Q: What does DFT (r2SCAN) give for the (011) surface of RhZnAl2 (Cmme)?
A: The γ_surf is 1.0 J m⁻².

Q: What does a learned potential (on structures that it relaxed and DFT didn't) give for C-type praseodymium(III) oxide (ion: H, by: interstitial, directions: 3)?
A: The 3D migration barrier of interstitial H (machine-learning potential) is 0.88 eV.

Task: estimate the an optimally tuned hybrid (PBE-based) result for Cu3AsS4 (I-42m).
Answer: tuned short-range exact-exchange admixture 24.7 % and position variance ⟨r²⟩ − ⟨r⟩² of the tuning Wannier function 3.06 Å²

Q: What does DFT (r2SCAN) give for Li17GdTa18CO35 (Cm)?
A: The mass density is 9.68 g/cm³, the energy relative to competing phases is 68 meV atom⁻¹ and the E_coh per atom is 6.41 eV per atom.

Q: What does r2SCAN+rVV10 give for YIrTe4 (Pnma)?
A: The theoretical band gap E_g is 0.2 eV.

Task: estimate the DFT (r2SCAN) result for Bi2OsO6 (P42/mnm).
Answer: net magnetic moment μ 0.0 Bohr magnetons per atom

Task: estimate the DFT (r2SCAN) result for Mg2ScAlO5 (magnesium scandium aluminum oxide) (R3m).
Answer: net magnetic moment μ 0.0 Bohr magnetons per atom

Task: estimate the hybrid DFT (HSE06) result for Ti8Ge16O47Se (P1).
Answer: mass density 4.21 g/cm³

Q: What does RPBE give for the (114) intermetallic TiPt7 surface (I4/mmm)?
A: The energy of hydrogen adsorption with the revised Perdew–Burke–Ernzerhof (RPBE) functional is -0.41 eV, the E_ads of CO (RPBE) is -1.42 eV and the RPBE adsorption energy difference ΔE_H − ΔE_CO is 1.01 eV.

Q: What does r2SCAN+rVV10 give for CaP2O6N2H6 (P21/c)?
A: The K_0 is 47 GPa.

Q: What does DFT (r2SCAN) give for intermetallic CsY18Au38 (P4/mmm)?
A: The cell volume per atom is 22 Å³/atom.

Task: estimate the r2SCAN+rVV10 result for the (3-2-12) KBa4Sr3Bi3Te3 surface (R3).
Answer: γ_surf 0.6 J m⁻²

Q: What does r2SCAN+rVV10 give for the (001) copper tungsten selenide surface (I-42m)?
A: The IP is 5.4 eV.

Task: estimate the DFT (r2SCAN) result for the (010) intermetallic CuAu5In surface (P21/m).
Answer: γ_surf 0.8 J m⁻²

Q: What does DFT (r2SCAN) give for Ni8Zn3Si13 (nickel zinc silicide) (F-43m)?
A: The modulus of rigidity is 65 GPa and the Young modulus is 173 GPa.

Q: What does DFT (r2SCAN) give for Ag3Ta4S8 (P63mc)?
A: The theoretical band gap E_g is 0.0 eV.

Q: What does r2SCAN, against HSE06's band edges give for P on S's site in Ga2S3 (P63cm)?
A: The defect donor level below the conduction band edge is 2.25 eV, the acceptor ionization energy is 1.33 eV, the deepest defect level measured from the nearest band edge is 1.33 eV, the acceptor PL peak energy is 1.54 eV and the classical barrier for nonradiative carrier capture is 0.86 eV.

Task: estimate the r2SCAN+rVV10 result for the (001) GdAg12Cd11ZnGa11Te36 surface (Cm) (remark: may be polar).
Answer: γ_surf 0.4 J m⁻²

Q: What does DFT (r2SCAN) give for intermetallic Cu7Sn6Bi2 (P-3m1)?
A: The net magnetic moment μ is 0.0 Bohr magnetons per atom.

Q: What does OFR2 give for NiPd3Sb4 (P2/m)?
A: The mass density is 9.24 g/cm³ and the N(E_F) is 0.44 per eV per atom.

Q: What does DFT (r2SCAN) give for Pd5Cu12As6 (P31m)?
A: The modulus of rigidity is 23 GPa and the Young modulus is 66 GPa.

Q: What does DFT (r2SCAN) give for Cs2WO4 (Pnma)?
A: The formation energy is -2.4 eV per atom.

Task: estimate the r2SCAN, with a core hole result for LiCu3AlSbO6 (C2) (element: Cu).
Answer: site-averaged copper 2p3/2 XPS binding energy calculated with a core hole 932.34 eV and range of Cu 2p3/2 core-level binding energies across sites 0.01 eV

Q: What does DFT (r2SCAN) give for Hf2Zr4Pb2SnC4 (R3m)?
A: The particle elongation (Gibbs–Wulff construction) is 1, the flatness of the equilibrium crystal shape is 5.59, the fraction of the Wulff shape covered by the predominant {hkl} family is 75 %, the weighted surface energy γ̄ (Wulff shape) is 0.57 J m⁻², the ΔE_f (5 nm particle) is -0.686 eV per atom and the Wadell sphericity of the Wulff polyhedron is 0.57.